Simulation summary

formula  symmetry  theory  calculated max. energy gap near E_F [eV]  calculated E_gap (HOMO-LUMO) [eV]
In2AlPAs2  Cm  HSEsol  1.421  1.421